Calculated properties

When the Si-terminated MoSi2(10-11) slab (hexagonal bulk structure) with SiHBr3 adsorbed is calculated with r²SCAN+rVV10//rev-vdW-DF2 (remark: the same calculation in rev-vdW-DF2 missed its lab check on binding energies), the ΔG_ads (harmonic approximation, 200 °C, 10 Pa) is 0.77 eV, the ΔG_ads (harmonic approximation, 300 °C, 10 Pa) is 1.02 eV and the ΔG_ads (harmonic approximation, 400 °C, 10 Pa) is 1.27 eV.
We ran B2GP-PLYP-D3(BJ)//ωB97X-D3(BJ) on gaseous GeMe3(SMe) (name: (methanethiolato)trimethylgermane) (remark: not checked against measurements) and found that its IP_vert is 8.41 eV and its ionization energy (adiabatic) is 8.13 eV.
When a C atom (in C4MoO4; bonded to O and Mo, and to Ir of the surface) of reacted Mo(CO)6 (split into C4MoO4 (on Ir) and 2 × CO (on Ir)) on clean Ir(111) (coverage 0.98 × 10¹⁴ cm⁻²) is calculated with r²SCAN ΔSCF on r²SCAN+rVV10 geometries (remark: not checked against measurements; other products may be lower), the C 1s core-level shift (work function of the adsorbate-free surface added) with respect to C bound to O and Mo in gaseous molybdenum hexacarbonyl is -2.45 eV, the initial-state part of the C 1s shift (relative to C bonded to O and Mo in gaseous hexacarbonylmolybdenum, after adding the adsorbate-free surface's work function) is 0.31 eV and the final-state (screening) part of the C 1s shift (relative to C bonded to O and Mo in gaseous hexacarbonylmolybdenum, after adding the adsorbate-free surface's work function) is -2.76 eV.
We ran harmonic transition-state theory on r²SCAN+rVV10//rev-vdW-DF2 on the reaction MoHCp(CO)* → MoH(CO)* + (Cp)* on Mo(110) (remark: the same calculation in rev-vdW-DF2 missed its lab check on barriers; the barrier may be too low, as DFT didn't follow the whole path; a much lower path may exist) and found that its log10(kf/s⁻¹) at 200 °C is -4.4, its log10(kf/s⁻¹) at 300 °C is -1.5, its log10(kf/s⁻¹) at 400 °C is 0.5 and its log10 of the reverse rate coefficient in s⁻¹ per surface site at 300 °C, for unit coverages of the reacting species is 0.5.
We ran rev-vdW-DF2 on r²SCAN+rVV10 geometries on a single Ag adatom on freestanding graphene with a six-atom vacancy where one complete ring is removed (remark: the same calculation in r2SCAN+rVV10 missed its lab check) and found that its −ΔE_ads at the most stable site, relative to the free atom is 4.90 eV and its most favourable site energy, adatom on the perfect sheet taken as zero is -4.74 eV.
We ran transition-state theory on r²SCAN+rVV10 on the reaction O-[C4H12NSi]* + Hf(NMe2)4 → O-Hf(NMe2)3* + [C4H12NSi]NMe2 (Hf(NMe2)4 = tetrakis(dimethylamido)hafnium) at a full inhibitor layer of bis(dimethylamino)dimethylsilane (bound by SiMe2(NMe2)2 + H* → SiC4H12N* + C2H7N; 1.8 per nm²) on amorphous Al2O3 with 7.2 OH per 100 Å² of surface (surface cell area 1.11 nm², p = 10 Pa) (remark: not checked against measurements; from a constrained structure, not a true saddle; one patch of a glass that a learned potential made; the slab has a lower form; with estimated vibrations) and found that its log10 of the first-order pre-exponential factor for reaction of the adsorbed species in s⁻¹ at 250 °C is 8.2 and its log10 of the forward rate constant from the adsorbed state (s⁻¹) at 250 °C is -11.0.
We ran PBE0-D3(BJ) on the gas-phase reaction SiH3(NiPr2) + NH3 → SiH2(NH2)(NiPr2) + H2 and found that its ΔH_rxn at 298 K is -47.7 kJ mol⁻¹ and its reaction entropy at a temperature of 298 K and a pressure of 1 bar is -33 J/(mol K).
When the reaction Zr-O + H2O → Zr-OH + H-O of one molecule with one Zr-O bond in Zr2Al2O7 (amorphous) (single 2.18 Å bond picked for low TS energy, attacked Zr 6-fold coordinated by O, leaving O 3-fold coordinated by Zr with its other bonds at 104° and 133° to this one) is calculated with rev-vdW-DF2 on r²SCAN+rVV10 geometries (remark: barely checked against measurements; a learned potential made the glass; other bonds change too; probably about 0.2 eV too low, to judge by coupled cluster on molecules; the search is unsure in glasses with a metal; the attacked bond doesn't fully break; a higher saddle may lie on the way), the transition state energy ETS (referenced to the free gas and pristine glass) is 0.13 eV.
We ran PBE0-D3(BJ)//ωB97X-D3(BJ) on the dissociative (e,2e) reaction of gas-phase SbOF3 leading to neutral SbOF2 and the F⁺ ion (remark: not checked against measurements) and found that its thermochemical threshold at 0 K is 20.89 eV.
When a Ge dangling bond backed by two Si and one Ge near the interface of SiO2 on relaxed Si0.75Ge0.25(001) (0.9 Å into the Si0.75Ge0.25 from interface 1, total charge +1, reaction: Ge-H + H on an anion → bare Ge + H2) is calculated with HISS (remark: one path at one site in one model; the reactants have a lower arrangement; the same calculation in HSE06 missed its lab check), the EIS relative to isolated DB⁰ + H2(g) + h⁺ at the Si0.75Ge0.25 VBM is 0.09 eV.
We ran ωB97M-V/C-PCM//B3LYP-D4 on the aqueous cleavage of the Si-Si bond of Si(SiH3)(CH3)(OH)-SiH3 (a cluster model of silicon with carbon) by HF2⁻ (3 further explicit waters, etchant at 1 mol/L, associative path) (remark: this method missed its lab check) and found that its relative Gibbs energy of the post-reaction complex (25 °C, separated reactants as zero) is -91.6 kJ mol⁻¹.
We ran r²SCAN+rVV10 on initially bare Al(111), after adsorbing 7.3 S per nm² (0.83 nm² cell) (remark: a rebuilt layer, which a real surface needn't reach; from a provisional projection) and found that its pre-modification mean ICOHP of the Al-Al back bonds that survive, at surface Al that becomes bonded to 1 added S is -1.90 eV and its mean ICOHP of remaining aluminum–aluminum back bonds after the modification at surface Al attached to 1 added S is -1.87 eV.
We ran DD-PBE0 on HSE06 geometries on Pt on Si's site next to interstitial C in diamond cubic Si (Fd-3m) (charge +1, spin 1/2, about Cs symmetry, nucleus: Si with 1 C at 1.81 Å, 3 Si at 2.34 to 2.44 Å and 1 Pt at 2.45 Å, 1.81 Å from the atom with the most spin) (remark: the isotropic part lacks core polarization) and found that its isotropic part of the ²⁹Si hyperfine tensor is 26.6 MHz and its ²⁹Si anisotropic hyperfine parameter b (with A∥ = a + 2b) is -1.21 MHz.
We ran r²SCAN-D4/SMD//B3LYP-D4 on the cleavage by aqueous OH⁻ of the Si–O bond in the PSG cluster model SiF3-OPO(OH)2 (associative attack at 1 molar etchant, with 3 more water molecules included explicitly) (remark: this method missed its lab check) and found that its G(reactant complex) − G(separated reactants) at 25 °C is -95.8 kJ mol⁻¹, its Gibbs free energy of the first transition state (Si-O bond formation and H transfer) relative to the separated reactants at 25 °C is -85.0 kJ mol⁻¹, its Gibbs free energy of the intermediate (adduct) relative to the separated reactants at 25 °C is -132.6 kJ mol⁻¹, its ΔG of TS2 vs. separated reactants (Si–O cleavage, 25 °C) is -108.7 kJ mol⁻¹ and its relative Gibbs energy of the post-reaction complex (25 °C, separated reactants as zero) is -132.6 kJ mol⁻¹.
When an O atom (bonded to 4 In at 2.07 to 2.28 Å) in amorphous InGaZnO4 cooled from the melt at 270 K/ps (quenched, defect-free, sample ID 7) is calculated with r²SCAN with semicore states (remark: such values missed their lab check; a learned potential made the glass), the NQCC C_Q for ¹⁷O is 2.71 MHz.
When a W_Ru center in Ru (P6_3/mmc, hexagonal) is calculated with LAK + defect scattering theory, the direction-averaged residual resistivity per atomic percent in the dilute limit is 1.82 μΩ cm per at.%.
When interstitial P in HfO2 (Pca21) (in the lowest form on its migration path) is calculated with DFT (r2SCAN) (remark: a rival form or path lies close; not checked against measurements), the minimum eigenvalue of the elastic dipole tensor P(q = -1), electron chemical potential at the VBM (positive for a defect that expands the host) is 19.2 eV, the middle principal elastic dipole moment at charge -1, Fermi level at VBM (sign convention: positive expands the crystal) is 33.7 eV and the largest eigenvalue of the defect force-dipole tensor at charge -1, with the Fermi level at the valence band edge (positive when the defect expands the lattice) is 38.9 eV.
We ran PBE0-D3(BJ) on r²SCAN+rVV10 geometries on the reaction Si-CH3 + NH3 → Si-NH2 + CH4 of one molecule with one Si-CH3 bond in hydrogenated amorphous SiC with 42 atomic percent hydrogen (simulated as Si40C44H60) (attack at Si in 4-fold C coordination, breaking a typical 1.89 Å bond to C, which has 3 H and 1 Si nearest neighbors and bond angles of 104°, 109° and 122° with that bond) (remark: the glass is a bond-switching model) and found that its calculated Γ-point band gap of the cell before the molecule is introduced is 4.32 eV, its calculated HOMO–LUMO gap of the reactant-complex cell at Γ is 4.33 eV, its calculated transition-state band gap at Γ is 4.30 eV and its calculated Eg (supercell, Γ, product state) is 4.32 eV.
We ran r²SCAN+rVV10 on one Zn atom on free-standing monolayer 1T-PtSe2 with two Se vacancies, one in each face and as close as they can be (remark: not checked against measurements; leaving the opening costs more) and found that its activation energy for penetration of the sheet from the site where it lands is 0.68 eV.
We ran r²SCAN-D4//ωB97X-D3(BJ) on the gas-phase dissociation Al(tBu)2 → Al(tBu) + tBu (remark: not checked against measurements) and found that its bond dissociation energy D_0 is 1.38 eV.
We ran r²SCAN+rVV10 on rescaled rev-vdW-DF2 geometries on the Ta_W defect 3.1 Å beneath the Si-terminated surface of tetragonal WSi2(112) (remark: the same calculation in rev-vdW-DF2 missed its lab check on pure metals) and found that its E_f(Ta_W) with respect to solid Ta and W is -0.10 eV and its E_seg (vs. equivalent site 5.1 Å deep, negative when this site is preferred) is -0.05 eV.
When a Ga atom (neighbours O at 1.86, 1.87 and 1.91 Å; H at 2.18 Å; nearest metal Ga at 3.07 Å; 1.7 Å from the defect) with the most spin in its sphere at an O vacancy holding one H (charge 0; as H on metal; the missing O was bonded to 3 Ga; nearest metals Ga at 1.7 Å, Ga at 1.8 Å, Ga at 2.0 Å, Ga at 3.2 Å and Ga at 3.5 Å) in amorphous Ga-Zn mixed oxide with a molar Ga-to-Zn ratio of 5:1 is calculated with HSE06 on r²SCAN geometries (remark: not checked against measurements; a learned potential made the glass; this method's Ga and In couplings were 30 to 70% too small in two measured radicals; the isotropic part lacks core polarization; this form is never the stable one in HSE06), the A_iso(⁶⁹Ga) is 2399 MHz, the principal ⁶⁹Ga hyperfine coupling constant of smallest magnitude is 2341 MHz, the ⁶⁹Ga hyperfine principal value (intermediate in magnitude) is 2341 MHz and the principal ⁶⁹Ga HFCC (largest in magnitude) is 2516 MHz.
We ran PBEsol ΔSCF on r²SCAN+rVV10 geometries on an N atom (in C12H34N4Zr; bonded to H, 2 C and Zr) of reacted Zr(NEtMe)4 (turned into C12H34N4Zr (with H2 from the slab, on O)) on α-cristobalite SiO2(101) with 4.9 single silanols per nm² (coverage 0.61 per nm²) (remark: its lab check passed, but had no case like this; other products may be lower) and found that its N 1s binding energy (referenced to the vacuum level of the adsorbate-free surface, calibrated to one measured line) is 405.68 eV.
When the gas-phase reaction In(SiH3)Cl2 → InCl2 + SiH3 is calculated with PBE0-D3(BJ) (remark: not checked against measurements), the bond strength as the dissociation enthalpy at T = 298 K is 248.8 kJ mol⁻¹ and the reaction entropy at a temperature of 298 K and a pressure of 1 bar is 160 J/(mol K).